MgCu₂Al (P6₃/mmc, No. 194) / DFT (r2SCAN) / perceptual lightness L*: 87 / a* (CIELAB colour): -8 / CIELAB b* (+ yellow, − blue): 8 / chroma C*: 11
La3SnN (Pm-3m) / r2SCAN+rVV10 / perceptual lightness L*: 72 / a* (CIELAB colour): -3 / CIELAB b* (+ yellow, − blue): 1 / chroma C*: 3